PBEsol run on wurtzite GaN (P63mc) (remark: doubtful) finished: extinction coefficient at 193 nm = 1.458